bare non-crystalline Al2O3, one impact of a neutral 15 eV Ar atom, along the normal, targeting a point 0.1 Å from the highest Al, on a line 0.10 Å from Al 0.5 Å below the top and 1.69 Å from O at the top, slab at 0 K by r²SCAN molecular dynamics (remark: the total energy wasn't well conserved; one trajectory, not a mean; a learned potential made the glass) → max. recoil energy (target Al atoms) 8.23 eV, max. recoil energy (target O atoms) 2.27 eV